DFT results

## an extra Ir atom in amorphous Zn2SiO4, charge +3, Fermi level at mid-gap, mean over cells' lowest sites
HSE06 on r²SCAN geometries results
remark: not checked against measurements; a learned potential made the glass
solution energy relative to a free Ir atom: -4.61 eV

## NiSi₂ (Fm-3m), substitutional Hf on the Ni site
RPBE on r²SCAN geometries results
remark: not checked against measurements
solution energy of Hf relative to bulk Hf and bulk Ni: 2.98 eV